With HSE06 on r2SCAN+rVV10 geometries, we obtain for a free-standing (001) slab of polar orthorhombic (Pca21) Hf0.5Zr0.5O2 with 3 cation layers (polarization along c, alternating Hf and Zr planes, 1 F⁻ adsorbed on the positive surface and as many O replaced by F on the negative surface per 26 Å² cell) (remark: not checked against measurements; the bare film is only metastable) a ΔE per added surface charge pair vs. the bare slab (HF consumed, H2O released, ΔE < 0 is favorable) of -3.870 eV and an ionization energy shift with respect to the bare film (referenced to the bulk band edge, average of both faces) of -0.03 eV. With one-shot HSE06 on r2SCAN+rVV10 orbitals and geometries, we obtain for a free-standing (100) slab of polar orthorhombic (Pca21) ZrO2 with 6 cation layers (c as the polar axis, uptake of 3 H2O per surface in a 26 Å² cell) (remark: the same calculation in r2SCAN+rVV10 missed its lab check; the bare film is only metastable) a ΔE_ads per H2O vs. the bare slab (exothermic if negative) of -0.894 eV. Calculations on a free-standing (100) slab of polar orthorhombic (Pca21) HfO2 with 6 cation layers (polar c axis, 1 O adsorbed as peroxide per 25 Å² cell on each surface) with r2SCAN+rVV10 (remark: not checked against measurements; the bare film is only metastable) yield a peroxide formation energy per added O, referenced to the clean slab and O2 (negative = exothermic) of -0.046 eV and an ionization energy shift with respect to the bare film (referenced to the bulk band edge, average of both faces) of -0.22 eV.